Calculated properties

Compound; Symmetry; System; Theory; Elastic strain energy [meV/atom]; Uniaxial stress (tension positive) [GPa]
cuprite (Cu2O); -; [111] axis strained uniaxially by +0.75%; rigid-ion Morse (force field); 0.124; 0.405
3R-MoS2; R3m, #160; [1-100] axis strained uniaxially by +2%; DFT-LDA; 4.646; 4.388